r²SCAN run on AuPtCa2 in #38 finished: average atomic basin volume of calcium from Bader analysis = 14.1 Å³, average atomic basin volume of platinum from Bader analysis = 34.4 Å³, average atomic basin volume of gold from Bader analysis = 33.0 Å³
r²SCAN run on Zn4Ag4Y3 in #71 finished: average atomic basin volume of yttrium from Bader analysis = 16.7 Å³, average atomic basin volume of silver from Bader analysis = 23.3 Å³, average atomic basin volume of zinc from Bader analysis = 19.8 Å³
r2SCAN+U run on La2CuFeO6 in C2/m finished: average atomic basin volume of lanthanum from Bader analysis = 17.4 Å³, average atomic basin volume of copper from Bader analysis = 7.5 Å³, average atomic basin volume of iron from Bader analysis = 6.9 Å³, average atomic basin volume of oxygen from Bader analysis = 11.5 Å³
r²SCAN run on AcSbO4 in #14 finished: average atomic basin volume of actinium from Bader analysis = 22.5 Å³, average atomic basin volume of antimony from Bader analysis = 9.1 Å³, average atomic basin volume of oxygen from Bader analysis = 15.5 Å³
r²SCAN run on Ga2V5C3 in #166 finished: average atomic basin volume of vanadium from Bader analysis = 9.0 Å³, average atomic basin volume of gallium from Bader analysis = 17.8 Å³, average atomic basin volume of carbon from Bader analysis = 10.5 Å³
r²SCAN run on OsBe4Si in F-43m finished: average atomic basin volume of osmium from Bader analysis = 29.6 Å³, average atomic basin volume of beryllium from Bader analysis = 1.9 Å³, average atomic basin volume of silicon from Bader analysis = 12.0 Å³
r²SCAN run on Pd2LaCaGe4 in #38 finished: average atomic basin volume of calcium from Bader analysis = 14.5 Å³, average atomic basin volume of lanthanum from Bader analysis = 22.4 Å³, average atomic basin volume of palladium from Bader analysis = 21.1 Å³, average atomic basin volume of germanium from Bader analysis = 21.8 Å³
r2SCAN+rVV10 run on Am(SO4)2·4H2O in #70 finished: average atomic basin volume of americium from Bader analysis = 15.0 Å³, average atomic basin volume of hydrogen from Bader analysis = 1.6 Å³, average atomic basin volume of sulfur from Bader analysis = 3.5 Å³, average atomic basin volume of oxygen from Bader analysis = 15.5 Å³
r²SCAN run on RhNb3Se6 in P6322 finished: average atomic basin volume of rhodium from Bader analysis = 15.6 Å³, average atomic basin volume of niobium from Bader analysis = 14.4 Å³, average atomic basin volume of selenium from Bader analysis = 23.4 Å³
r2SCAN+rVV10 run on In3SrCs3I8 in #166 finished: average atomic basin volume of cesium from Bader analysis = 41.1 Å³, average atomic basin volume of strontium from Bader analysis = 20.7 Å³, average atomic basin volume of indium from Bader analysis = 33.5 Å³, average atomic basin volume of iodine from Bader analysis = 56.4 Å³
r²SCAN run on LaIn in P4/mmm finished: average atomic basin volume of lanthanum from Bader analysis = 26.2 Å³, average atomic basin volume of indium from Bader analysis = 35.1 Å³
r²SCAN run on RbO2H2F in #113 finished: average atomic basin volume of rubidium from Bader analysis = 26.3 Å³, average atomic basin volume of oxygen from Bader analysis = 16.1 Å³, average atomic basin volume of hydrogen from Bader analysis = 1.4 Å³, average atomic basin volume of fluorine from Bader analysis = 17.1 Å³